Lu2Te5O13 (space group P-1); r2SCAN+rVV10; formation energy from the elements -1.9 eV per atom